Computed values

At the HSE level, Li2HfBr2I4 (space group C2/m) shows a formation energy of -1.37 eV per atom. At the HSE level, Fr2MnCdBrCl5 (space group Cm) shows a formation energy of -1.70 eV per atom. At the r2SCAN+rVV10 level, Ta3NbAl4 (space group Pm) shows a formation energy of -0.24 eV per atom. At the vdW-DF-cx level, Ca2PdH4 (space group I4/mmm) shows a formation energy of -0.67 eV per atom. According to DFT-LDA, PdCu2Ag (space group P4/mmm) has a formation energy of -0.03 eV per atom. According to GGA-PBEsol, Ba2Zn3 (space group P-3m1) has a formation energy of -0.15 eV per atom. According to MS1, CaSc2ZrO6 (space group R-3) has a formation energy of -3.52 eV per atom. According to GGA-PBEsol, HfTiMnPt (space group P4mm) has a formation energy of -0.62 eV per atom. At the HSE level, In2Al2PAs3 (space group R3m) (remark: doubtful: it includes the strain energy of another functional's geometry) shows a formation energy of -0.47 eV per atom. At the r²SCAN level, AgBiSe (space group Pnma) shows a formation energy of -0.11 eV per atom. According to SCAN, K2CdSnCl6 (space group R-3) (remark: doubtful: it includes the strain energy of another functional's geometry) has a formation energy of -1.65 eV per atom. According to GGA-PBEsol, MgScCu2 (space group Fm-3m) has a formation energy of -0.20 eV per atom. At the GGA-PBEsol level, FrKBrCl (space group P2/m) shows a formation energy of -1.87 eV per atom. According to r²SCAN, BaCuAs (space group P-6m2) has a formation energy of -0.91 eV per atom. According to PET-OMat-S (machine-learned potential), Ca2Zn2GeSn (space group P-6m2) has a formation energy of -0.49 eV per atom. According to PET-OMAD-S (machine-learned potential), SrHg2Si2 (space group I4/mmm) has a formation energy of -0.16 eV per atom. According to vdW-DF2, Ca4ZnCdAs4 (space group Cm) has a formation energy of -0.99 eV per atom. According to OFR2, ZrSn2Se6 (space group C2/m) (remark: doubtful: it includes the strain energy of another functional's geometry) has a formation energy of -0.71 eV per atom. At the optB88-vdW level, ZrPtPdZn (space group Imm2) (remark: doubtful: it includes the strain energy of another functional's geometry) shows a formation energy of -0.79 eV per atom. At the SOGGA11 level, ErPtP (space group F-43m) shows a formation energy of -1.02 eV per atom. According to r²SCAN, VPd2 (space group Cmcm) has a formation energy of -0.27 eV per atom. According to HSE, PbB2SiO6 (space group R-3) has a formation energy of -2.30 eV per atom. According to MS1, Ti3MoC2N2 (space group P4mm) (remark: doubtful: it includes the strain energy of another functional's geometry) has a formation energy of -1.06 eV per atom. According to GGA-PBEsol, Sn2CN4 (space group Aea2) has a formation energy of 0.28 eV per atom. At the r2SCAN+SOC level, Ta5Pb (space group Cmmm) shows a formation energy of 0.12 eV per atom. According to r2SCAN+rVV10, CdZnAlIn3O8 (space group R3m) has a formation energy of -1.94 eV per atom. At the DFT-LDA level, GaAlB2Sb4 (space group Amm2) shows a formation energy of 0.28 eV per atom. At the DFT-LDA level, ScInW2O8 (space group P-3m1) (remark: doubtful: it includes the strain energy of another functional's geometry) shows a formation energy of -2.49 eV per atom. According to GGA-PBEsol, Ni6AlAs (space group P4/mmm) has a formation energy of -0.36 eV per atom. According to r²SCAN, YCo2SiP (space group I4mm) has a formation energy of -0.94 eV per atom. At the WC level, Ga2B2NAs3 (space group Cm) (remark: doubtful: it includes the strain energy of another functional's geometry) shows a formation energy of 0.14 eV per atom. At the GGA-PBEsol level, CrCo2 (space group Immm) shows a formation energy of 0.03 eV per atom.